DD-RSH-CAM with spin-orbit coupling predicts that calcite-type BGaO3 has a calculated excess of the least direct gap over the band gap by DD-RSH-CAM of 0.00 eV.

DD-RSH-CAM with spin-orbit coupling gives BeGeN2 [Pmc21, no. 26] a calculated excess of the least direct gap over the band gap by DD-RSH-CAM of 0.00 eV.

DD-RSH-CAM with spin-orbit coupling predicts that Ca3GeO [Pnma, no. 62] has a calculated excess of the least direct gap over the band gap by DD-RSH-CAM of 0.00 eV.

DD-RSH-CAM gives H7P2Si2 [P-1, no. 2] a calculated excess of the least direct gap over the band gap by DD-RSH-CAM of 0.37 eV.

DD-RSH-CAM with spin-orbit coupling gives Li2O6PbZn3 [P31m, no. 157] a calculated excess of the least direct gap over the band gap by DD-RSH-CAM of 0.00 eV.

DD-RSH-CAM with spin-orbit coupling gives O6ScTaYb2 [P-1, no. 2] a calculated excess of the least direct gap over the band gap by DD-RSH-CAM of 0.02 eV.

DD-RSH-CAM with spin-orbit coupling gives Ca5O15Ta4 [P321, no. 150] a calculated excess of the least direct gap over the band gap by DD-RSH-CAM of 0.06 eV.

DD-RSH-CAM predicts that Al2BN3 [Cmc21, no. 36] has a calculated excess of the least direct gap over the band gap by DD-RSH-CAM of 0.15 eV.

DD-RSH-CAM with spin-orbit coupling gives Ba5H18K2Mg3 [R-3m, no. 166] a calculated excess of the least direct gap over the band gap by DD-RSH-CAM of 0.06 eV.

DD-RSH-CAM with spin-orbit coupling gives CuAlTeS [Cc] a calculated excess of the least direct gap over the band gap by DD-RSH-CAM of 0.01 eV.

DD-RSH-CAM with spin-orbit coupling gives HfN2Ra [Pna21, no. 33] a calculated excess of the least direct gap over the band gap by DD-RSH-CAM of 0.00 eV.

DD-RSH-CAM with spin-orbit coupling gives Ag2In2STe3 [C2, no. 5] a calculated excess of the least direct gap over the band gap by DD-RSH-CAM of 0.00 eV.

DD-RSH-CAM predicts that Al14Ca11O32 [C2, no. 5] has a calculated excess of the least direct gap over the band gap by DD-RSH-CAM of 0.00 eV.

DD-RSH-CAM with spin-orbit coupling gives Cs4NbSbS3 [R3m] a calculated excess of the least direct gap over the band gap by DD-RSH-CAM of 0.15 eV.

DD-RSH-CAM with spin-orbit coupling predicts that CaCl6Cs2Mg [Fm-3m, no. 225] has a calculated excess of the least direct gap over the band gap by DD-RSH-CAM of 0.00 eV.

DD-RSH-CAM with spin-orbit coupling predicts that As6CaO24Th4 [P1, no. 1] has a calculated excess of the least direct gap over the band gap by DD-RSH-CAM of 0.00 eV.

DD-RSH-CAM with spin-orbit coupling gives TeZn [F-43m, no. 216] a calculated excess of the least direct gap over the band gap by DD-RSH-CAM of 0.00 eV.

DD-RSH-CAM with spin-orbit coupling predicts that Al2I3Li4SbTe2 [P-4m2, no. 115] has a calculated excess of the least direct gap over the band gap by DD-RSH-CAM of 0.00 eV.

DD-RSH-CAM with spin-orbit coupling gives Ca2MgTe3 [P63/mcm, no. 193] a calculated excess of the least direct gap over the band gap by DD-RSH-CAM of 0.00 eV.

DD-RSH-CAM with spin-orbit coupling gives ordered Mg0.25Zn0.75Te [I-42m, no. 121] a calculated excess of the least direct gap over the band gap by DD-RSH-CAM of 0.00 eV.

DD-RSH-CAM with spin-orbit coupling predicts that Li2Mg5Ga4Te12 [I-4] has a calculated excess of the least direct gap over the band gap by DD-RSH-CAM of 0.01 eV.

DD-RSH-CAM with spin-orbit coupling predicts that BeO2Zn [I-42d, no. 122] has a calculated excess of the least direct gap over the band gap by DD-RSH-CAM of 0.00 eV.

DD-RSH-CAM with spin-orbit coupling gives Ag3Ge2NaO6 [P6322, no. 182] a calculated excess of the least direct gap over the band gap by DD-RSH-CAM of 0.13 eV.

DD-RSH-CAM with spin-orbit coupling predicts that CdF6HgK2 [P21/c, no. 14] has a calculated excess of the least direct gap over the band gap by DD-RSH-CAM of 0.00 eV.